amorphous mixed oxide of indium, gallium and zinc in the atomic proportions 1:1:4, O atom (bonded to 1 Ga and 3 Zn; 2.95 Å from the defect) at an O vacancy (charge 0; the missing O was bonded to 1 In and 3 Zn; nearest metals Zn at 1.5 Å, Zn at 1.7 Å, In at 1.9 Å, Zn at 2.5 Å and Zn at 3.6 Å) by LAK on r²SCAN geometries (remark: such values missed their lab check; a learned potential made the glass) → oxygen-17 quadrupolar coupling C_Q -2.91 MHz
bond scission of adsorbed CH3OH that gives CH2OH* and H* on ruthenium (10-15) by rev-vdW-DF2 (remark: this method missed its lab check) → forward activation barrier from the adsorbed reactant 0.41 eV, saddle-point energy with respect to the gaseous reactant -0.61 eV
amorphous gallium zinc oxide with an atomic Ga:Zn ratio of 2:1, H atom (neighbours Ga at 1.66 Å (which has 3 O), Zn at 1.80 Å (3 O); nearest O at 2.51 and 2.71 Å) at an O vacancy holding one H (charge 0; as H on metal; the missing O was bonded to 2 Ga and 1 Zn; nearest metals Ga at 1.7 Å, Ga at 2.1 Å, Zn at 2.2 Å, Ga at 3.1 Å and Ga at 3.3 Å) by HSE06 on r²SCAN geometries (remark: not checked against measurements; a learned potential made the glass; it may ionize in a larger cell; this form is never the stable one in HSE06) → ¹H isotropic hyperfine coupling constant 45.4 MHz, smallest-magnitude principal value of the ¹H hyperfine tensor 39.3 MHz, ¹H A-tensor principal value (middle by absolute value) 39.7 MHz, principal value of A(¹H) with the largest magnitude 57.2 MHz
gas-phase dissociative electron attachment e⁻ + BH2(NEt2) → BH(NEt2)⁻ + H by CCSD(T)//ωB97X-D3(BJ) (remark: not checked against measurements) → thermodynamic threshold energy at 0 K 4.53 eV
fcc Al(111) / one sheet of graphene / fcc Al(111) junction, listed from the bottom up, matched at 3:4:3 surface cells, strained by up to 0.2%, each crystal's close-packed rows turned from the last one's by 30° then 30°, the two leads twinned, taking the sheet's zigzag rows by r²SCAN + Landauer transport (remark: this method missed its lab check on sharp joins of pure metals; an idealized interface) → area-normalized resistance 53.0 fΩ m², mean reflection coefficient for electrons 98.7 %, specific Landauer conductance (per unit area) 0.01860 ×10¹⁵ S/m²
BN [F-43m], interstitial Li, charge +1, no free-carrier scattering, 1e20 defects/cm³, 300 K, relaxation-time approximation by r²SCAN + T-matrix and Boltzmann transport (remark: this method missed its lab check on dopants that give free carriers; the defect's scattering is probably a little low) → phonon frequency f_50 at 50% of the accumulated κph 8.9 THz, phonon MFP Λ at κ_cum/κL = 50% 360 nm
Mg2Rh [I4/mmm] by PBEsol (remark: not checked against measurements) → ballistic conductance per unit area across the (001) plane 0.642 ×10¹⁵ S/m², ballistic conductance per unit area across the (100) plane 0.570 ×10¹⁵ S/m², ballistic conductance per unit area across the (110) plane 0.504 ×10¹⁵ S/m², ballistic conductance per unit area across the (101) plane 0.561 ×10¹⁵ S/m², ballistic conductance per unit area across the (111) plane 0.524 ×10¹⁵ S/m², orientation-averaged ballistic conductance per unit area 0.576 ×10¹⁵ S/m²
gaseous AsO(OH), name: hydroxooxoarsenic by CCSD(T)//ωB97X-D3(BJ) (remark: not checked against measurements) → ionization energy without geometry relaxation 10.93 eV, IE_ad 10.68 eV, vertical electron affinity 0.55 eV, adiabatic electron affinity Eea 0.86 eV, E(neutral) − E(anion) at the anion's equilibrium geometry 1.01 eV
dissociative electron attachment to gas-phase Hf(CF3)Cl3 yielding Cl⁻ and Hf(CF3)Cl2 by PBE0-D3(BJ)//ωB97X-D3(BJ) (remark: not checked against measurements) → thermodynamic threshold energy at 0 K 1.84 eV
dried amorphous SiO2, with strained, exposed Si and 1.4 free OH per nm², Si atom (in C3H9Si; bonded to 3 C, and to O of the surface) of reacted SiHMe3 (split into C3H9Si (on O) and H (on Si)), coverage 0.69 per nm² by PBEsol ΔSCF on r²SCAN+rVV10 geometries (remark: its lab check passed, but had no case like this; one small patch, and a learned potential made the glass; the surface is metastable, as it has a lower form; other products may be lower) → Si 2p3/2 BE (vs. E_vac of the adsorbate-free surface, one-point calibration to experiment) 106.50 eV, XPS chemical shift of Si 2p3/2 from the substrate component -2.07 eV
polar Pca2₁ phase of ZrO2 with 6.25 cat.% Mg and compensating vacancies on 3.12% of O sites, 0 GPa, Zr30Mg2O62 quasirandom supercell, single configuration, single domain, 1-axis on the long axis, 3-axis on the polarization vector as defined from cubic fluorite by r²SCAN+rVV10 (remark: not checked against measurements) → piezoelectric stress coefficient e33 -0.63 C/m2, piezoelectric stress coefficient e31 0.30 C/m2, piezoelectric stress coefficient e32 -1.46 C/m2, piezoelectric stress coefficient e15 0.06 C/m2, piezoelectric stress coefficient e24 0.92 C/m2
clean W(110), HfCl4 adsorbed on a full inhibitor layer of dichlorodimethylsilane (bound by SiMe2Cl2 → SiC2H6* + 2 Cl*; 2.0 per nm²), less one molecule per cell,, 1.48 nm² of surface per supercell by r²SCAN+rVV10 (remark: not checked against measurements; the inhibitors move aside, over an unknown barrier) → molecular ΔE_ads (negative for binding) -2.94 eV
gaseous tris(dimethylamido)aluminium (Al(NMe2)3), Al atom (bonded to 3 N), single molecule in vacuum by r²SCAN ΔSCF on r²SCAN+rVV10 geometries (remark: its lab check passed, but lacked some of these elements) → Al 2p3/2 XPS peak shift in binding energy, referenced to Al with 3 bonded Cl neighbours in AlCl3 vapour -3.96 eV, Al 2p3/2 XPS shift due to initial-state effects, relative to Al with 3 bonded Cl neighbors in AlCl3 vapor -3.68 eV, final-state relaxation contribution to the Al 2p3/2 chemical shift from aluminum bonded to 3 chlorine atoms in the free AlCl3 molecule -0.28 eV
amorphous mixed oxide of indium, gallium and zinc in the atomic proportions 3:2:1, Ga atom (bonded to 6 O; 2.38 Å from the defect) at interstitial H (charge -1; as a hydroxyl; nearest metals Ga at 2.4 Å, Zn at 2.6 Å, In at 2.7 Å, Ga at 2.8 Å and In at 2.9 Å) by HSE06 on r²SCAN geometries (remark: such values missed their lab check; a learned potential made the glass; it may ionize in a larger cell; metals trap two of the electrons, and in HSE06 such forms are almost never as stable as charge +1) → ⁷¹Ga quadrupole coupling constant (C_Q) 12.0 MHz
elementary step cyclo[C(CH2CH3)CH2CH2CH2CH2]* → cyclo[C(CH2CH3)CH2CH2CH2CH]* + H* on the Al/Ir-terminated IrAl(110) surface by optB88-vdW//rev-vdW-DF2 (remark: not checked against measurements) → ΔrE for separately adsorbed species -0.69 eV
coherent interface of C54 TiSi2(001) with O-terminated α-quartz SiO2(0001), SiO2 strained -2.9% and -3.4% to fit a 1:1 ratio of surface cells at 0.1° rotation, in the setting with a shortest and c longest by RPBE (remark: not checked against measurements; an idealized interface; the partner is strained, as a thick film wouldn't be; the bare oxygen-rich face may have a lower form) → work of separation on the TiSi2 side of the interface, with the TiSi2 interfacial layer left behind 2.81 J/m^2
Zr(NMe2)4 adsorbed on bare Si0.5Ge0.5(100), with buckled dimers (p(2×2)), not dissociated, surface concentration 0.82E14 cm-2 by RPBE-D3//r²SCAN+rVV10 (remark: the same calculation in r2SCAN+rVV10 missed its lab check; one random arrangement of the alloy) → Ead (negative values indicate attraction to the surface) -3.23 eV
ScAl3 [Pm-3m], self-supporting film (orientation (110), thickness 0.72 nm), 5 atomic layers, Al-terminated on both sides, ordered O adlayer of 4.2 atoms/nm² on the top surface, T = 300 K, transport along [001] by PBEsol on rescaled r²SCAN geometries (remark: not checked against measurements) → Sharvin conductance per unit width with EF shifted by -0.2 eV 4.10 G₀/nm, Sharvin conductance per unit width with EF shifted by -0.1 eV 3.30 G₀/nm, Sharvin conductance per unit width with EF shifted by +0.1 eV 4.01 G₀/nm, Sharvin conductance per unit width with EF shifted by +0.2 eV 4.31 G₀/nm
RuO4 adsorbed on bare InP(110), coverage 0.68 per nm², reacted: split into RuO3 (on In and P) and O (on In and P), 1 Ru-O bond opened by HSE06-D3//r²SCAN+rVV10 (remark: the same calculation in r2SCAN+rVV10 missed its lab check; other products may be lower) → reactive adsorption energy relative to the gas-phase molecule (negative = exothermic) -5.72 eV
gas-phase dissociative ionization e⁻ + FeCp(NH2) → Fe(NH2) + Cp⁺ + 2 e⁻ by B2GP-PLYP-D3(BJ)//ωB97X-D3(BJ) (remark: not checked against measurements; a ground state's spin is unsure) → thermodynamic threshold energy at 0 K 11.89 eV
clean AlAs(110), band of the As-H stretch of AsH bonded to Al and C (one mode per cell) at the reacting site after the step AsH2C(CH3)3(g) → AsHC(CH3)3* + H* (at two bonded surface atoms (bare Al and bare As)), 1.4 nm² cell by rev-vdW-DF2 (remark: the product may have lower forms) → harmonic wavenumber 2071 cm⁻¹
α-Al2O3 [R-3c], interstitial H next to interstitial H, charge -1, spin 1/2, about C1 symmetry, nucleus: O with 4 Al at 1.88 to 1.98 Å and 1 H at 2.01 Å, 2.01 Å from the atom with the most spin by HSE06 (remark: this charge is never the stable one) → smallest-magnitude principal value of the ¹⁷O hyperfine tensor -30.6 MHz, principal component of A(¹⁷O) with the second-largest magnitude -30.7 MHz, ¹⁷O A-tensor eigenvalue of largest magnitude -60.6 MHz, core-polarisation term of the isotropic ¹⁷O HFCC 7.42 MHz
reaction RuI2* → RuI* + I* on Ru/Si-terminated CsCl-type RuSi(110) by harmonic transition-state theory on r²SCAN+rVV10//rev-vdW-DF2 (remark: the same calculation in rev-vdW-DF2 missed its lab check on barriers) → log10 of the forward rate coefficient in s⁻¹ at 200 °C 6.8, log10 of the forward rate coefficient in s⁻¹ at 300 °C 7.8, log10 of the forward rate coefficient in s⁻¹ at 400 °C 8.5, log10 of the reverse rate constant in s⁻¹ at 300 °C, per site at unit coverages 11.1
Si32P4O74 supercell representing PSG with Si/P = 8, one CO2 molecule, TS geometry at one supercell's bottleneck, centred 2.02 Å from the nearest atom of the empty host, with a closest C–O contact of 2.46 Å by r²SCAN+rVV10 (remark: the glass is a bond-switching model; bonds of the glass change; what the saddle joins is unconfirmed; the barrier is only a lower bound for its path) → highest harmonic normal-mode frequency of the gas species with the glass network fixed 2420 cm⁻¹, 2nd highest harmonic vibrational wavenumber of the guest in the rigid glass 1360 cm⁻¹, 3rd highest harmonic vibrational wavenumber of the guest in the rigid glass 630 cm⁻¹, harmonic vibrational frequency of the guest's 4th highest mode with the glass atoms frozen 600 cm⁻¹, harmonic vibrational frequency of the guest's 5th highest mode with the glass atoms frozen 270 cm⁻¹, harmonic vibrational frequency of the guest's 6th highest mode with the glass atoms frozen 220 cm⁻¹